DFT results

| formula | space group | case | functional | remark | result |
|---|---|---|---|---|---|
| amorphous form of InGaZnO4 | - | H atom (neighbours Ga at 1.56 Å (which has 3 O); nearest O at 2.45 and 2.49 Å) at an O vacancy holding two H (charge +1; as one H on metal and a hydroxyl; the missing O was bonded to 1 In and 2 Ga; nearest metals Ga at 2.0 Å, Ga at 2.2 Å, In at 2.3 Å, Zn at 2.9 Å and Zn at 3.0 Å) | r²SCAN | a learned potential made the glass; it may ionize in a larger cell; this form is never the stable one in HSE06 | site-projected s spin magnetisation (PAW sphere) 0.008 electrons |
| α-quartz silica | P3221, No. 154 | substitutional vanadium on the Si site | r²SCAN | - | vanadium Bader net charge at a total defect charge of +1 2.37 e; vanadium Bader net charge at a total defect charge of 0 2.19 e; vanadium Bader net charge at a total defect charge of -1 1.94 e |